DFT results

When CuF8InLi2 in Cmmm is calculated with r2SCAN shifted to the HSE06 gap, the direct absorption onset at α = 1 μm⁻¹ is 3.96 eV, the calculated absorption onset relative to the band gap is 0.37 eV, the direct absorption onset at α = 10 μm⁻¹ is 4.14 eV, the direct-transition absorption coefficient α(589 nm) is 0.00 per μm and the ideal solar cell efficiency for a 0.5 μm thick absorber with direct absorption only is 0.2 %.
When GdK2Nb2O8Rb in P-3m1 is calculated with r2SCAN shifted to the HSE06 gap, the direct absorption onset at α = 1 μm⁻¹ is 5.96 eV, the calculated absorption onset relative to the band gap is 0.10 eV, the direct absorption onset at α = 10 μm⁻¹ is 6.32 eV, the direct-transition absorption coefficient α(589 nm) is 0.00 per μm and the ideal solar cell efficiency for a 0.5 μm thick absorber with direct absorption only is 0.0 %.
We ran r2SCAN+rVV10 shifted to the HSE06 gap on Ba2BiAlS5 in Pnma and found that its direct absorption onset at α = 1 μm⁻¹ is 3.63 eV, its calculated absorption onset relative to the band gap is 0.31 eV, its direct absorption onset at α = 10 μm⁻¹ is 3.78 eV, its direct-transition absorption coefficient α(589 nm) is 0.00 per μm and its ideal solar cell efficiency for a 0.5 μm thick absorber with direct absorption only is 0.8 %.
We ran r2SCAN+U shifted to the HSE06 gap on Li3Ni(CO3)(PO4) in P21/m and found that its direct absorption onset at α = 1 μm⁻¹ is 5.95 eV, its calculated absorption onset relative to the band gap is 0.28 eV, its direct absorption onset at α = 10 μm⁻¹ is 6.26 eV, its direct-transition absorption coefficient α(589 nm) is 0.00 per μm and its ideal solar cell efficiency for a 0.5 μm thick absorber with direct absorption only is 0.0 %.
We ran r2SCAN shifted to the HSE06 gap on F5NaRbSc in C2/c and found that its direct absorption onset at α = 1 μm⁻¹ is 8.96 eV, its calculated absorption onset relative to the band gap is 0.21 eV, its direct absorption onset at α = 10 μm⁻¹ is 9.13 eV, its direct-transition absorption coefficient α(589 nm) is 0.00 per μm and its ideal solar cell efficiency for a 0.5 μm thick absorber with direct absorption only is 0.0 %.
When monoclinic barium carbonate is calculated with r2SCAN shifted to the HSE06 gap, the direct absorption onset at α = 1 μm⁻¹ is 7.23 eV, the calculated absorption onset relative to the band gap is 0.95 eV, the direct absorption onset at α = 10 μm⁻¹ is 7.87 eV, the direct-transition absorption coefficient α(589 nm) is 0.00 per μm and the ideal solar cell efficiency for a 0.5 μm thick absorber with direct absorption only is 0.0 %.
When Rb3SbO4 in I-42m is calculated with r2SCAN+rVV10 shifted to the HSE06 gap, the direct absorption onset at α = 1 μm⁻¹ is 4.76 eV, the calculated absorption onset relative to the band gap is 0.62 eV, the direct absorption onset at α = 10 μm⁻¹ is 5.10 eV, the direct-transition absorption coefficient α(589 nm) is 0.00 per μm and the ideal solar cell efficiency for a 0.5 μm thick absorber with direct absorption only is 0.0 %.
We ran r2SCAN shifted to the HSE06 gap + SOC on K2CdI2F2 in I4/mmm and found that its direct absorption onset at α = 1 μm⁻¹ is 3.77 eV, its calculated absorption onset relative to the band gap is 0.34 eV, its direct absorption onset at α = 10 μm⁻¹ is 4.83 eV, its direct-transition absorption coefficient α(589 nm) is 0.00 per μm and its ideal solar cell efficiency for a 0.5 μm thick absorber with direct absorption only is 0.7 %.
When BiBr6In in C2 is calculated with r2SCAN shifted to the HSE06 gap + SOC, the direct absorption onset at α = 1 μm⁻¹ is 3.27 eV, the calculated absorption onset relative to the band gap is 0.28 eV, the direct absorption onset at α = 10 μm⁻¹ is 3.29 eV, the direct-transition absorption coefficient α(589 nm) is 0.00 per μm and the ideal solar cell efficiency for a 0.5 μm thick absorber with direct absorption only is 2.2 %.
When Cs2MnTe2 in Ibam is calculated with r2SCAN+rVV10 shifted to the HSE06 gap, the direct absorption onset at α = 1 μm⁻¹ is 3.35 eV, the calculated absorption onset relative to the band gap is 0.19 eV, the direct absorption onset at α = 10 μm⁻¹ is 3.44 eV, the direct-transition absorption coefficient α(589 nm) is 0.00 per μm and the ideal solar cell efficiency for a 0.5 μm thick absorber with direct absorption only is 1.8 %.
When Ag2Br3Rb in Cmcm is calculated with r2SCAN+rVV10 shifted to the HSE06 gap, the direct absorption onset at α = 1 μm⁻¹ is 3.27 eV, the calculated absorption onset relative to the band gap is 0.09 eV, the direct absorption onset at α = 10 μm⁻¹ is 4.19 eV, the direct-transition absorption coefficient α(589 nm) is 0.00 per μm and the ideal solar cell efficiency for a 0.5 μm thick absorber with direct absorption only is 2.3 %.
When FeH6N2O4P in P2_1/c is calculated with r2SCAN+U shifted to the HSE06 gap, the direct absorption onset at α = 1 μm⁻¹ is 3.99 eV, the calculated absorption onset relative to the band gap is 0.02 eV, the direct absorption onset at α = 10 μm⁻¹ is 4.20 eV, the direct-transition absorption coefficient α(589 nm) is 0.00 per μm and the ideal solar cell efficiency for a 0.5 μm thick absorber with direct absorption only is 0.0 %.